r²SCAN run on NaPt5Be4 intermetallic [Pmmm, #47] finished: energy of formation = -0.44 eV/atom
r²SCAN run on β-PtO2 [Pnnm] finished: Debye mean of the sound speeds = 3.17 km/s, highest sound speed in any direction = 6.46 km/s, lowest sound speed in any direction = 1.83 km/s, acoustic impedance of a polycrystal = 65.8 MRayl, least lattice thermal conductivity at 300 K by Cahill's model = 1.12 W/(m K)
r²SCAN run on praseodymium palladium germanide Pr2Pd3Ge5 [Ibam, #72] finished: density = 8.32 g/cm³, energy above competing phases = -10 meV/atom, states at Fermi level = 0.30 per eV per atom
r²SCAN run on Sm3AlS6 [Cmc21] finished: bulk modulus = 68 GPa
r²SCAN, with a core hole run on tantalum aluminum carbide Ta3Al2C [P4132, #213], element: Ta finished: mean Ta 4f7/2 binding energy with a core hole = 22.68 eV, range of the Ta 4f7/2 binding energies over the sites = 0.00 eV
r²SCAN run on YAuO2 [P63/mmc] finished: density = 7.99 g/cm³, energy above competing phases = 56 meV/atom, cohesive energy = 5.73 eV/atom
r²SCAN run on Hf3ZnN [Cmcm], (010) surface finished: work function = 4.55 eV
r²SCAN run on SrLaAl3O7 [Cmm2] finished: shear modulus = 59 GPa, Young's modulus = 151 GPa
HSE06 run on β-Li2TiO3 finished: static permittivity = 30.7; vs experiment: static permittivity 22 (rock salt superstructure, ceramic, at microwave frequency)
r²SCAN run on AcPt2Zn4 intermetallic [P42/mnm, #136] finished: spin polarisation of the current, negative for the minority spin = 0.00 %, lowest plasma frequency of any direction = 4.42 eV, highest plasma frequency of any direction = 5.17 eV, resistivity times mean free path = 15.1 10⁻¹⁶ Ω m², resistivity times mean free path, along the best axis = 12.3 10⁻¹⁶ Ω m², resistivity times mean free path, along the worst axis = 17.0 10⁻¹⁶ Ω m²
r²SCAN run on WCo3 intermetallic [P-6m2, #187], (11-21) slab finished: work function = 4.11 eV
HSE06 run on ordered Mg0.75Cd0.25O [Pm-3m, #221] finished: calculated least direct gap = 4.80 eV
HSE06 run on CeSiBO5 [P31] finished: calculated least direct gap = 4.69 eV, calculated band gap with spin-orbit coupling = 4.67 eV, density = 4.75 g/cm³, energy above competing phases = -16 meV/atom; vs experiment: density 4.61 g/cm³ (stillwellite)
Boltzmann equation in PET-MAD, on a structure that the potential relaxed and DFT didn't run on GePN3 [P21], temperature: 300 finished: share of the lattice thermal conductivity that is tunnelling between modes at 300 K by the Boltzmann equation in a learned potential = 0.15 %, share of the heat-carrying phonons' scattering that is by four-phonon collisions at 300 K by the Boltzmann equation in a learned potential = 3.9 %, free path beyond which half of the heat is carried at 300 K by the Boltzmann equation in a learned potential = 261.7 nm, lattice thermal conductivity along a at 300 K by the Boltzmann equation in a learned potential = 51.85 W/(m K), lattice thermal conductivity along b at 300 K by the Boltzmann equation in a learned potential = 54.40 W/(m K), lattice thermal conductivity along c at 300 K by the Boltzmann equation in a learned potential = 44.50 W/(m K)
Boltzmann equation in r²SCAN run on Ba2TeCl2 [P-3m1, #164] finished: share of the lattice thermal conductivity that is tunnelling between modes at 300 K by the Boltzmann equation in r2SCAN = 2.78 %, ratio of the lattice thermal conductivity in r2SCAN at 300 K in the best direction to that in the worst = 1.05, lattice thermal conductivity in r2SCAN at 300 K in the worst direction = 2.61 W/(m K), mean width of the phonons, as a share of their frequency, in r2SCAN at 300 K = 2.0 %, mean lattice thermal conductivity at 300 K by the Boltzmann equation in r2SCAN = 2.65 W/(m K)
DD-RSH-CAM with spin-orbit coupling run on yttrium zirconium oxide Y2ZrO5 [Pnma, #62] finished: calculated band gap = 6.75 eV
r²SCAN+rVV10 run on BiIrSe [P213] finished: shear modulus = 78 GPa, Young's modulus = 197 GPa
r²SCAN+rVV10 run on GeAs2S6 [R3], (0001) surface finished: surface energy = 0.15 J/m2
G₀W₀@r²SCAN run on niobium cobalt germanide Nb2Co3Ge [P63/mmc, #194] finished: lifetime of electrons at 2 eV by G0W0 = 4.3 fs, inelastic mean free path of electrons at 2 eV by G0W0 = 1.5 nm, inelastic mean free path of electrons at 5 eV by G0W0 = 0.6 nm, lifetime of holes at 2 eV by G0W0 = 4.4 fs, inelastic mean free path of holes at 2 eV by G0W0 = 0.7 nm
r²SCAN run on CaPb3 intermetallic [Pm-3m, #221] finished: net moment = 0.00 μB/atom
r²SCAN run on Sc2Ni3Be intermetallic [P63/mmc, #194] finished: net moment = 0.00 μB/atom
r²SCAN run on yttrium rhodium carbide YRh3C [Pm-3m, #221], (221) slab finished: work function = 3.99 eV
r²SCAN run on scandium titanium nitride ScTi3N4 [R-3m, #166] finished: density = 5.14 g/cm³, energy above competing phases = 3 meV/atom, cohesive energy = 6.66 eV/atom, states at Fermi level = 0.34 per eV per atom
a fit to the RPA's screening (on r²SCAN's bands) run on potassium molybdenum oxide K2Mo3O10 [C2/c, #15] finished: inverse range of the screening = 1.32 Å⁻¹
r²SCAN with the gap of HSE06, with independent particles run on ZnRuO4 [P2/c] finished: film's extinction coefficient k at 193 nm = 1.19, film's refractive index n at 193 nm = 2.18
HSE06 run on strontium chromium oxide SrCrO4 [P21/c, #14] finished: calculated least direct gap = 4.31 eV
AMSET without the carriers' screening of phonons (r²SCAN's bands fitted to HSE06's, with spin-orbit coupling) run on pyrite-type CdS2 [Pa-3] finished: mobility of electrons at 900 K by AMSET = 5 cm²/(V s), peak power factor with electrons at 900 K by AMSET = 16.1 μW/(cm K²), Seebeck coefficient with 10¹⁹ electrons per cm³ at 900 K by AMSET = -540 μV/K, peak figure of merit with electrons at 900 K for an assumed lattice = 0.88, mobility of electrons at 900 K by AMSET along the second-best axis = 5 cm²/(V s), rate at which polar phonons scatter electrons in the pure crystal at 900 K = 405.8 per ps
r²SCAN+rVV10 run on Cu2B2Se3S [C2, #5] finished: largest acousto-optic figure of merit for longitudinal sound = 10.11 10⁻¹⁵ s³/kg, largest Brillouin figure n⁷p²/ρv = 434 10⁻⁹ m² s/kg, change of the mean refractive index with pressure = 0.55 10⁻³ per GPa, largest stress-optic coefficient = 24.11 per TPa
r²SCAN+rVV10, for the best-conducting or the mean polarisation run on cesium lanthanum telluride CsLa3Te4 [P63/mmc, #194] finished: energy of the lowest plasmon for the best-conducting or the mean polarisation = 1.28 eV
r²SCAN+D4 run on TiSeCl [Pnma, #62] finished: width of the hyperbolic range of photon energy = 0.35 eV, chroma C* = 8, lightness L* = 53, redness a* = 0.00, yellowness b* = -8, share of sunlight that a flat surface absorbs = 71 %
HSE06 run on silver zirconium fluoride AgZrF6 [I4/m, #87], wavelength: 193 finished: refractive index at 193 nm on HSE06's bands = 1.53, birefringence at 193 nm on HSE06's bands = 0.049
r²SCAN run on TaSbO4 [Pnna, #52] finished: bulk modulus = 101 GPa